RhPd3Te6 (#146) by hybrid DFT (HSE06) -> density of states within about 0.4 eV of the Fermi energy 0.445 states/eV per atom
Ag2Al (#10), Hg substitutional on Ag (HgAg) (next to 10 Ag and 2 Al), 1 in every 16 substituted by OFR2 -> density of states within about 0.4 eV of the Fermi energy 0.256 states/eV per atom
La2Ni2GeSi (#99), neutral antisite Ge on the Si sublattice (GeSi), 24-atom supercell, referenced to the pure elements by DFT (PBEsol) -> energy of formation 0.06 eV
Ta2Fe3Sn (#194) by DFT (PBEsol) -> density of states within about 0.4 eV of the Fermi energy 1.006 states/eV per atom, degree of spin polarisation around E_F 3.02 %, largest single-site spin moment (m_max) 1.570 μB
Nb4Co3IrPb4 (#215) by HISS -> calculated energy band gap 0.93 eV
MgPb2Se3 (#164), (10-10) surface plane, 7.2 Å thin film by hybrid DFT (HSE06) -> IP 5.18 eV
TaMo15 (#221), Nb substitutional on Mo (NbMo) (site 2 of 4), 1 in every 30 substituted by DFT (r2SCAN) -> unit-cell parameter a 6.326 angstrom, mean dopant–neighbour distance over the 8 closest atoms 2.755 angstrom, atomic volume change ΔΩ/Ω_0 0.386 %
MgHfTi2O7 (C2), neutral Hf-on-Ti antisite, 33-atom cell, from the pure elements by r2SCAN+rVV10 (remark: doubtful: it includes the strain energy of another functional's geometry) -> energy of formation -0.51 eV
RhCo2Ni2Al5 (#123) by hybrid DFT (HSE06) -> density of states within about 0.2 eV of the Fermi energy 0.250 states/eV per atom, degree of spin polarisation around E_F -0.66 %, largest single-site spin moment (m_max) 1.182 μB
Y3IrPdAgIn3 (#143), neutral In monovacancy (VIn), 27-atom supercell by DFT (r2SCAN) -> density of states within about 0.4 eV of the Fermi energy 0.527 states/eV per atom
Hf2Zr2S5Se3 (#156) by r2SCAN+D3(BJ)-ATM -> calculated widest band gap in the vicinity of the Fermi level 0.892 eV, calculated occupied-unoccupied gap 0.892 eV
BaW2O6 (#12), Mn substitutional on W (MnW), 1 in every 8 substituted by optB88-vdW (remark: doubtful: it includes the strain energy of another functional's geometry) -> energy of substitution 0.66 eV
ZrPdAg (I4mm), (110) surface, 9.8 Å film by DFT (PBEsol) -> surface formation energy 1.56 J/m²
Au5Cu6Zn (Immm) by EV93 -> density of states within about 0.4 eV of the Fermi energy 0.295 states/eV per atom
LaAuAs (#156), neutral C interstitial (C_{i}), 27-atom supercell, referenced to the pure elements by hybrid DFT (HSE06) (remark: doubtful: it includes the strain energy of another functional's geometry) -> energy of formation 2.36 eV
Cs2Li4AsSb (#25), Pt substitutional on Li (PtLi) (next to 1 As, 3 Li and 2 Sb), 1 in every 16 substituted by SOGGA -> energy of substitution 0.93 eV
Rh2ZnIn2 (#127), neutral antisite Zn on the In sublattice (ZnIn), 30-atom supercell, referenced to the pure elements by rev-vdW-DF2 (remark: doubtful: it includes the strain energy of another functional's geometry) -> energy of formation 0.10 eV
AgAsO3 (#148), (11-20) surface plane, 9.8 Å thin film by DFT (LDA) -> IP 6.63 eV
Bi2Sb4Te9 (#156), neutral Te monovacancy (VTe) (site 3 of 9), 45-atom supercell, referenced to the pure elements by PET-MAD-S 1.6+D3(BJ) (machine-learned potential) -> energy of formation 1.87 eV
MgPb3S4 (C2/m), neutral Mg interstitial, 48-atom cell by hybrid DFT (HSE06) -> calculated occupied-unoccupied gap 0.000 eV
La3Zn2Ga (#65), (100) surface plane, 5.2 Å thin film by DFT (PBEsol) -> density of states within about 0.2 eV of the Fermi energy 1.104 states/eV per atom
Ir2MnTe6 (#12), (010) surface plane, 5.9 Å thin film by PET-OMat-S (machine-learned potential) -> surface formation energy 0.78 J/m²
InSbSe3, neutral Sb monovacancy (VSb) in a sheet, 35-atom supercell, referenced to the pure elements by DFT (PBEsol) -> energy of formation 2.02 eV
Ga4PAsSb2 (Pmm2), neutral Sb vacancy, 32-atom cell by DFT (r2SCAN) -> mean radial shift ⟨Δr⟩ of the defect's first neighbours (negative if inward) -0.465 angstrom, max. displacement of host atoms 0.712 angstrom
Nb4Co4Si3Ge (P-43m) by DFT (PBEsol) (remark: doubtful) -> static k value 33.6
TaNb2C3 (#129), (100) surface plane, 4.7 Å thin film by DFT (PBEsol) -> surface formation energy 3.60 J/m²
Pt2Au (#139), (100) surface plane, 4.2 Å thin film by PET-MAD-S 1.6 (machine-learned potential) -> surface formation energy 1.83 J/m²
CoOsF6 (R-3) by DFT (r2SCAN) -> atomic volume 12.6 Å^3/atom
Mo2SSe2Te (Cm) by HSE06+D3 -> mean interlayer d-spacing 6.704 angstrom
ordered Ga0.5Al0.5Sb (#115), neutral Sb monovacancy (VSb) (next to 4 Ga), 48-atom supercell, referenced to the pure elements by hybrid DFT (HSE06) (remark: doubtful: it includes the strain energy of another functional's geometry) -> energy of formation 3.52 eV
LaBiO3 (#14), (010) surface plane, 6.3 Å thin film by hybrid DFT (HSE06) -> IP 5.56 eV
Mg2CoRhSi (#26) by hybrid DFT (HSE06) (remark: doubtful: it includes the strain energy of another functional's geometry) -> formation enthalpy -0.40 eV atom⁻¹